compound & space group & system & method & remark & surface formation energy [J/m^2] \\
\hline
In2ScTl3Se6 (31-2) surface & C2/m, monoclinic & - & r²SCAN+rVV10 & - & 0.39 \\
Zr2HfSr6Ge2SiO18 (10-12) surface & P-3, trigonal & - & r²SCAN & - & 1.28 \\
SnCoMn2Ti4 (0001) surface & R-3m, rhombohedral & - & r²SCAN & - & 1.69 \\
VO[BO2F(OH)] & P-1 & (10-1) surface & r²SCAN+U+rVV10 & perhaps lowered by a distortion & 0.23 \\
SnGe4Si5 (210) surface & I-4, tetragonal & - & r²SCAN & - & 1.29 \\
ZnSi2CN2 (11-20) surface & P63mc, hexagonal & - & r²SCAN+rVV10 & - & 2.44 \\
Ti2B2O7 (11-2) surface & C2/c, monoclinic & - & r²SCAN & - & 0.61 \\
Sn3Cu3Ir4Zr4Sc3Sb4 (111) surface & C2, monoclinic & - & r²SCAN & may be polar & 1.71 \\
GaPt2Er (10-13) surface & P63/mmc, hexagonal & same facet, different termination & r²SCAN & - & 1.40 \\
Y2ZrC2 & P-3m1 & (10-14) surface & r²SCAN+rVV10 & - & 1.88 \\
ThGeO4 (010) surface & P21/c, monoclinic & - & r²SCAN & - & 0.84 \\
CuPS2 (100) surface & C2/c, monoclinic & - & r²SCAN+rVV10 & - & 0.15 \\
CsCuHfTe3 & Cmcm & (001) surface & r²SCAN+rVV10 & - & 0.40 \\
HfTe3 & P21/m & (001) surface & r²SCAN+rVV10 & - & 0.20 \\
IrOs3 (30-31) surface & P63/mmc, hexagonal & - & r²SCAN & - & 3.55 \\
Bi3ScO6 & R-3 & (10-10) surface & r²SCAN & - & 0.41 \\
Ni4YP4 (102) surface & P4/mmm, tetragonal & nonmagnetic calculation & r²SCAN & - & 0.96 \\
Cd7WAs16 (211) surface & I222, orthorhombic & - & r²SCAN+rVV10 & - & 0.59 \\
ZrGa2Se4 (10-13) surface & P3m1, trigonal & - & r²SCAN & - & 0.51 \\
ScCuI4 (20-1) surface & C2/m, monoclinic & - & r²SCAN+D4 & - & 0.16 \\
TiMgS2 (10-13) surface & P63/mmc, hexagonal & - & r²SCAN & may be polar & 0.99 \\
Sr3B2N4 (221) surface & Pm-3m, cubic & - & r²SCAN & may be polar & 1.10 \\
OsRe3HfY (11-20) surface & P63mc, hexagonal & - & r²SCAN & - & 2.62 \\
Bi2O5 & C2/c & (331) surface & r²SCAN & - & 0.43 \\
CrAl7O12 (0001) surface & R-3, rhombohedral & - & r²SCAN & - & 1.84 \\
SnBeMg15Si15As24P8 (1-10) surface & P1, triclinic & - & r²SCAN & - & 0.78 \\
RhBa2HO2 (110) surface & Immm, orthorhombic & - & r²SCAN & - & 0.43 \\
Sr3FeGaO6 & Cmmm & (100) surface & r²SCAN+U & - & 0.75 \\
YHf2N3 & P-3m1 & (0001) surface & r²SCAN & - & 2.24 \\
BaY6ThON7 & P4/mmm & (001) surface & r²SCAN+rVV10 & - & 0.19 \\
Sn2RbCsP2 (11-20) surface & P3m1, trigonal & - & r²SCAN & - & 0.40 \\
MgBaPF (001) surface & P4/nmm, tetragonal & - & r²SCAN & may be polar & 0.87 \\